HSE06 hybrid DFT predicts that As on N's site next to a vacancy of N in wurtzite GaN in P63mc (net spin 1 μB at charge +2 and 0 μB at charge +1) (remark: one charge is never the lowest (negative U); such barriers missed their lab check, and real ones can be far lower) has an electron capture barrier Eb (classical, CCD, initial charge state q = +2) of 1.15 eV, a ΔEb for e⁻ capture (Marcus), initial charge state +2 of 1.54 eV, a classical barrier for hole capture at charge state +1 (configuration-coordinate diagram) of 0.01 eV and a Marcus hole-capture barrier, q = +1 of 0.02 eV.
PBEsol on rescaled r2SCAN geometries gives brittle cleavage on a (10-10) plane containing an interstitial boron layer in TaN in No. 187 (WC prototype, B coverage 2.95 nm⁻², i.e. 1 B per 4 primitive in-plane cells, charge-neutral supercell, cut through an interplanar gap of 1.70 Å, one face N-terminated and the other Ta-terminated) (remark: not checked against measurements; may be of another magnetic state) a change in the work of rigid separation from the pure host value, per boron atom of -1.77 eV, a rigid-block cohesive strength estimated at the separation of maximum traction in r2SCAN of 59.8 GPa and a relative change in maximum cleavage stress with respect to the pristine crystal, estimated at the separation where the r²SCAN traction peaks of -5.1 %.
HSE06 ΔSCF on r2SCAN geometries predicts that Mg_Hf–Ti_Hf in monoclinic HfO2 in No. 14 (charge 0, atom: Mg with 7 O at 2.03 to 2.40 Å, part of the defect) (remark: such values missed their lab check, which had only other elements; the frozen core may make Mg's shifts 10 to 20% too large) has a Mg 2p binding energy minus that of magnesium substituting for hafnium in charge state -2 of 0.60 eV.
r2SCAN+rVV10 gives the band of the bend of SiH bonded to three Si (2 modes per cell) beside the reacting site before the step SbH3(g) → SbH2* + H* (at two bonded surface atoms (bare Si and bare Si)) on otherwise H-covered Si(110) (1.3 nm² cell) a harmonic wavenumber of the lowest mode in the band of 615 cm⁻¹ and a harmonic wave number of the uppermost mode in the band of 631 cm⁻¹.
r2SCAN+rVV10 gives vacancy-compensated Gd-doped Pca2₁ HfO2, Gd on 12.5% of cation sites and vacancies on 3.12% of O sites (in-plane lattice fixed to the polar phase's (111) plane at -2% biaxial strain, most stable orientation of this phase, one Hf28Gd4O62 special quasirandom structure) (remark: not checked against measurements) a relative energy with respect to the ferroelectric Pca2_1 film of -0.1 meV per formula unit.
transition-state theory on RPBE//r2SCAN+rVV10 gives the etch step (*Si)GeF3 + HF(g) → *SiH + GeF4(g) (HF breaking the last Ge-Si back bond; once the site has reacted with 2 F2) on Si0.5Ge0.5(100)-(2×1):F (one F per dimer atom) (at the Ge that starts bonded to F at 1.70, F at 1.76, F at 1.76, F at 2.27 and Si at 2.37 Å, whose 2.37 Å bond breaks, 1.22 nm² cell) (remark: r2SCAN+rVV10 missed its lab check on barriers; one random arrangement of the alloy) a log10 of the elementary-step rate per free surface site in s⁻¹ from the gas at p = 1 Torr and T = 25 °C of -31.1, a log10 of the elementary-step rate per free surface site in s⁻¹ from the gas at p = 1 Torr and T = 250 °C of -16.7 and a log10 of the elementary-step rate per free surface site in s⁻¹ from the gas at p = 1 Torr and T = 600 °C of -8.9.
HSE06 (relaxed in HSE06) gives the O-site Cl dopant in low-density a-InGaZnO4 (4.75 g/cc) (at the oxygen position bound to zinc at 1.95, 2.00 and 2.05 Å and to indium at 2.06 Å before defect formation) (remark: a learned potential made the glass; not checked against measurements; one site in one model; includes a lasting rearrangement of the glass) a Fermi level, counted upwards from the conduction band minimum, at which the ion takes two electrons and parts into a neutral O vacancy and a distant ion (charge +1) of 0.05 eV.
LAK on r2SCAN geometries gives a Ga atom (bonded to 4 O; 3.45 Å from the defect) at an O vacancy holding one H (charge -1; as H on metal; the missing O was bonded to 3 Ga; nearest metals Ga at 1.7 Å, Ga at 1.7 Å, Ga at 2.0 Å, Ga at 3.3 Å and Ga at 3.3 Å) in non-crystalline Ga2O3 (remark: such values missed their lab check; a learned potential made the glass; metals trap two of the electrons) a ⁷¹Ga quadrupolar coupling constant C_Q of 10.0 MHz.
DFT (PBEsol) gives the band of the Si-O stretch of OH bonded to Si (mixed with the motion of the slab's own bonds; 2 modes per cell) at the reacting site before the step O-HfCl3* + iPrOH → O-HfCl2(OiPr)* + HCl (earlier: HfCl4 binds at O-H and loses Cl as HCl) on α-cristobalite SiO2(101) with 4.9 single silanols per nm² (1.6 nm² cell) (remark: not checked against measurements) an out-of-plane IR intensity per cell of 3.9 km/mol.
r2SCAN meta-GGA predicts that a Ga atom (bonded to 4 O; 3.82 Å from the defect) at interstitial H (charge -1; as a hydroxyl; nearest metals Ga at 2.3 Å, Ga at 2.5 Å, Ga at 2.6 Å, Zn at 2.7 Å and Ga at 2.9 Å) in amorphous Ga-Zn oxide (Ga:Zn = 5:1) (remark: such values missed their lab check; a learned potential made the glass; metals trap two of the electrons) has a ⁷¹Ga quadrupolar coupling constant C_Q of -11.3 MHz and an asymmetry parameter of the nuclear quadrupole interaction of 0.13.
HSE06 on r2SCAN geometries predicts that S_C at the 90° Shockley partial in C in No. 227 (Burgers vector 1/6⟨112⟩, line along ⟨110⟩, glide plane (111), core structure: glide set, with the double-period reconstruction, one defect per 10.1 Å of line) (remark: the same calculation in r2SCAN missed its lab check in Si) has a dislocation binding energy for a Fermi level 0.01 eV above the valence band maximum, positive if attractive of 1.73 eV and a dislocation binding energy for a Fermi level 4.81 eV above the valence band maximum, positive if attractive of 6.52 eV.
r2SCAN meta-GGA gives a Ga atom (bonded to 5 O; to 6 O without the defect; 3.57 Å from the defect) at interstitial H (charge -1; as H on metal; nearest metals In at 1.8 Å, In at 2.2 Å, In at 2.8 Å, Ga at 3.6 Å and In at 3.6 Å) in In-Ga-Zn oxide (amorphous, 3:1:1 metal atomic ratio) (remark: such values missed their lab check; a learned potential made the glass; the structure isn't a minimum in HSE06; usually not the lowest form at this charge; includes a lasting rearrangement of the glass) a ⁷¹Ga quadrupolar coupling constant C_Q of -19.5 MHz and an asymmetry parameter of the nuclear quadrupole interaction of 0.11.
LAK on r2SCAN geometries gives an In atom (neighbours O at 2.02, 2.06, 2.10, 2.16 and 2.28 Å; nearest metal Ga at 3.11 Å; 2.38 Å from the defect) at an O vacancy (charge +2; the missing O was bonded to 1 In and 2 Ga; nearest metals In at 2.4 Å, Ga at 2.5 Å, Ga at 2.6 Å, Ga at 2.8 Å and Ga at 3.2 Å) in amorphous In-Ga oxide (In:Ga = 1:2) (remark: such values missed their lab check, which had only other elements; a learned potential made the glass; includes a lasting rearrangement of the glass) a C_Q(¹¹⁵In) of -293 MHz and an asymmetry parameter of the nuclear quadrupole interaction of 0.52.
ωB97M-V//ωB97X-D3(BJ) predicts that the gas-phase fragmentation of SiH3(NiPr2)⁺ to neutral SiH3 and a rearranged NiPr2⁺ ion (remark: not checked against measurements) has a dissociation energy (T = 0 K) of 0.71 eV.
r2SCAN+rVV10 gives the reaction Se-Se + H2 → Se-H + H-Se of one molecule with one Se-Se bond in glassy GeSe2 (at one 2.34 Å bond picked as typical, with the attacked Se bonded to 1 Se and 1 Ge, and the leaving Se to 1 Se and 1 Ge at an angle of 102° to the bond, at the transition state) (remark: a learned potential made the glass; other bonds change too) an imaginary vibrational frequency with the remaining glass atoms frozen of 302 cm⁻¹, a distance d between the Se at the site of attack and the leaving Se of 3.80 Å, a Se–H distance (attacked atom to the molecule's attacking atom) of 2.10 Å, a r(attacking H···transferred H) of 0.81 Å and an internuclear distance r from the migrating H to the leaving-group Se of 2.13 Å.
transition-state theory on r2SCAN+rVV10 gives a lone W adatom on the Ir-alloyed Mo(110) surface, with Ir in 25% of top-layer sites (remark: not checked against measurements; the added element's arrangement is assumed) a hopping rate per path in the easiest direction at 25 °C of 1.1e-11 s⁻¹, a hopping rate per path in the easiest direction at 100 °C of 5.4e-07 s⁻¹, a hopping rate per path in the easiest direction at 250 °C of 0.12 s⁻¹ and a hopping rate per path in the easiest direction at 400 °C of 110 s⁻¹.
r2SCAN+rVV10 gives the reaction O-H* + Mn(EtCp)2 → O-Mn(EtCp)* + EtCpH (first ligand exchange) on α-phase Al2O3(0001) surface after hydroxylation, with an areal density of bridging OH of 15.3 nm⁻² (in-plane supercell area 1.37 nm²) (remark: crowded by its periodic images) a d(H–C) at the TS (bond formed) of 1.49 Å, a d(Mn–O) at the TS (bond formed) of 2.08 Å, a d(O–H) at the TS (bond cleaved) of 1.24 Å, a TS bond length r(Mn–C), shortest of 5 bonds broken in the reaction of 2.77 Å, a TS bond length r(Mn–C), longest of 5 bonds broken in the reaction of 5.02 Å and a lower bound on the size of the imaginary frequency along the reaction coordinate at the TS of 1244 cm⁻¹.
r2SCAN meta-GGA gives a V_O center in tetragonal GeO2 (total spin moment of 1 μB in the +1 charge state and 0 μB in the 0 charge state) (remark: one charge is never the lowest (negative U); such barriers missed their lab check, and real ones can be far lower) an electron capture barrier Eb (classical, CCD, initial charge state q = +1) of 0.00 eV, a ΔEb for e⁻ capture (Marcus), initial charge state +1 of 0.01 eV and a Marcus hole-capture barrier, q = 0 of 0.04 eV.
rev-vdW-DF2//r2SCAN+rVV10 gives the reaction I* + H* → HI(g) (recombinative desorption) at facing atoms of two dimer rows (Ge-I and Ge-H) on otherwise H-covered Ge(001)-2×1 (2.56 nm² cell) (remark: not checked against measurements) an E_rxn to fully separated products of 2.50 eV.
rev-vdW-DF2 gives the reaction PtF6* → PtF5* + F* on Si-terminated PtSi(011) (axes b < a < c) precovered with 3.8 CH3 per nm² (slab cell with a surface area of 1.58 nm²) (remark: this method missed its lab check on clean surfaces' barriers; an adsorbed state may be short-lived; it may split as it lands; no saddle, as the path falls straight to the products; further bonds break past the saddle; the top lies below the separated reactants or products) a top of the proposed energy profile, referenced to the adsorbed reactant of -0.08 eV.
HSE06 on r2SCAN geometries predicts that an O atom (neighbours Zn at 2.06 Å (which has 4 O), In at 2.14 Å (6 O), In at 2.28 Å (6 O), In at 2.28 Å (6 O); 2.49 Å from the defect) at interstitial H (charge -1; as H on metal; nearest metals Zn at 1.7 Å, In at 1.9 Å, In at 2.7 Å, In at 3.1 Å and In at 3.2 Å) in amorphous In-Zn-O with In:Zn = 2:1 (remark: such values missed their lab check; a learned potential made the glass; usually not the lowest form at this charge) has a ¹⁷O QCC (C_Q) of 3.36 MHz and an asymmetry parameter of the nuclear quadrupole interaction of 0.56.
vdW-DF2 gives PH3 adsorbed on bare IrO2(110) (coverage 0.83 per nm², intact) (remark: the thin slab distorts; at best metastable, as a reacted form is lower in r2SCAN+rVV10) a length of the shortest adsorbate-to-surface P-Ir bond of 2.32 Å.
binary-encounter-Bethe (BEB) theory on G0W0 levels//ωB97X-D3(BJ) predicts that gaseous MgF(NH2) (name: amidofluoromagnesium) (remark: not checked against measurements) has a total electron-impact ionization cross section at 70 eV of 6.61 Å², a total electron-impact ionization cross section at 100 eV of 6.54 Å², a total electron-impact ionization cross section at 200 eV of 5.37 Å², a total electron-impact ionization cross section at 500 eV of 3.26 Å² and a total electron-impact ionization cross section at 1000 eV of 2.00 Å².
r2SCAN+rVV10 gives C2H4 on a fluorinated bixbyite Y2O3(111) slab with 3.1 F in bridging sites per nm² (associative (non-dissociative) adsorption at 0.52 nm⁻²) a net atoms-in-molecules (Bader) charge on the adsorbate of 0.00 e and an adsorption-induced vacuum level shift of -0.08 eV.